First-principles data

[PET-OMAD-S (machine-learned potential)] SnHfS2Se2 in C2, No. 5: formation energy per atom = -0.7 eV atom⁻¹
[TM] RbKTl2Au4Te4 in C2/m, No. 12 (remark: doubtful: it includes the strain energy of another functional's geometry): formation energy per atom = -0.3 eV atom⁻¹
[AM05+SOC] Nb2VSi2 in P4/mbm, No. 127 (remark: doubtful: it includes the strain energy of another functional's geometry): formation energy per atom = -0.7 eV atom⁻¹
[r2SCAN meta-GGA] ScCoAl5 in P4/mmm, No. 123: formation energy per atom = -0.5 eV atom⁻¹
[PBEsol+D3(BJ)] Sr2CdSb2 in Cmc21, No. 36: formation energy per atom = -0.9 eV atom⁻¹
[r2SCAN+rVV10] MgNb2Ni3 in P4/mmm: formation energy per atom = -0.1 eV atom⁻¹
[mBEEF] Zr2NiIn in P4/mmm: formation energy per atom = -0.4 eV atom⁻¹
[vdW-DF-C09] ScNi2Si2 in I4/mmm, No. 139: formation energy per atom = -0.8 eV atom⁻¹